GGA-PBEsol run on Pd6PtCr (space group P4/mmm, no. 123), Au on the Pt site, site fraction 1/4 finished: substitution energy = -0.1 eV
HSE run on AuLiP2 (space group Cc, no. 9), Pd on the Au site, site fraction 1/10 finished: substitution energy = 0.2 eV